Crystal, Space group, System, Method, Ionization potential (IP) [eV]
rhombohedral ordered Ga0.5Al0.5Sb(11-20) slab, R3m, 8.8-Å-thick slab, r²SCAN, 4.9